Simulation summary

La2Ag3Zn (space group Cm) | DFT (r2SCAN) | elastic constant (C46) 2.0 GPa
Fe5Co2 (space group R-3m) | DFT (r2SCAN) | elastic constant (C11) 372 GPa | elastic constant (C12) 125 GPa | elastic constant (C13) 108 GPa | elastic constant (C33) 342 GPa | elastic constant (C44) 99.1 GPa | elastic constant (C14) 33.5 GPa
ZrW2O8 (zirconium tungstate) (space group C2/m) | r2SCAN+rVV10 | elastic constant (C44) 28.3 GPa | elastic constant (C55) 56.3 GPa | elastic constant (C66) 39.0 GPa | elastic constant (C15) 32.2 GPa | elastic constant (C25) -27.0 GPa | elastic constant (C35) 20.9 GPa
orthorhombic Ba2SiO4 (space group Pnma) | DFT (r2SCAN) | elastic constant (C44) 22.2 GPa | elastic constant (C55) 43.4 GPa | elastic constant (C66) 45.6 GPa
ordered ScIn0.8Ga0.2 (space group P4/mmm) | DFT (r2SCAN) | elastic constant (C11) 103 GPa | elastic constant (C12) 58.3 GPa | elastic constant (C13) 56.8 GPa | elastic constant (C33) 117 GPa | elastic constant (C44) 62.0 GPa | elastic constant (C66) 52.2 GPa
La2MgCu4Ga3 (space group P-4m2) | DFT (r2SCAN) | elastic constant (C11) 140 GPa | elastic constant (C12) 37.4 GPa | elastic constant (C13) 69.3 GPa | elastic constant (C33) 98.4 GPa | elastic constant (C44) 27.8 GPa | elastic constant (C66) 21.5 GPa
DyTaO4 (space group P2/c) | DFT (r2SCAN) | elastic constant (C44) 66.7 GPa | elastic constant (C55) 77.6 GPa | elastic constant (C66) 76.7 GPa | elastic constant (C15) 20.0 GPa | elastic constant (C25) -7.2 GPa | elastic constant (C35) 13.2 GPa
Ca2Pd3O8 (space group C2/m) | DFT (r2SCAN) | elastic constant (C44) 55.8 GPa | elastic constant (C55) 50.5 GPa | elastic constant (C66) 28.1 GPa | elastic constant (C15) -3.9 GPa | elastic constant (C25) -6.3 GPa | elastic constant (C35) -11.1 GPa
SrP4 (space group P21/c) | r2SCAN+rVV10 | elastic constant (C44) 31.7 GPa | elastic constant (C55) 16.5 GPa | elastic constant (C66) 25.2 GPa | elastic constant (C15) -3.2 GPa | elastic constant (C25) -1.7 GPa | elastic constant (C35) -14.7 GPa
MnSn3Se4 (space group Cmmm) | r2SCAN+rVV10 | elastic constant (C11) 101 GPa | elastic constant (C12) 17.8 GPa | elastic constant (C13) 59.0 GPa | elastic constant (C22) 140 GPa | elastic constant (C23) 20.5 GPa | elastic constant (C33) 96.7 GPa
LaYNi10 (space group Pmmm) | DFT (r2SCAN) | elastic constant (C11) 300 GPa | elastic constant (C12) 99.9 GPa | elastic constant (C13) 100 GPa | elastic constant (C22) 234 GPa | elastic constant (C23) 117 GPa | elastic constant (C33) 231 GPa
CrNbO4 (space group C2/m) | r2SCAN+U | elastic constant (C11) 295 GPa | elastic constant (C12) 118 GPa | elastic constant (C13) 101 GPa | elastic constant (C22) 381 GPa | elastic constant (C23) 75.7 GPa | elastic constant (C33) 350 GPa